Ga₂Pd₉Mn (space group P4/mmm) by r²SCAN → bulk modulus 171 GPa
C2H6CoO6 (space group P21/c) by r2SCAN+U+rVV10 → bulk modulus 30 GPa
NaO₈ (space group R3̄m) by r²SCAN → bulk modulus 14 GPa
WMgCa₂O₆ (space group P2₁/c) by r²SCAN → bulk modulus 150 GPa
Pd₃CaBa₂O₆ (space group Fmmm) by r²SCAN → bulk modulus 86 GPa
MnMoTa₄ (space group P4/mmm) by r²SCAN → bulk modulus 229 GPa
Pd₅Mg₂P₂ (space group P4/mmm) by r²SCAN → bulk modulus 140 GPa
BiZnTi₄ (space group Cmmm) by r²SCAN → bulk modulus 105 GPa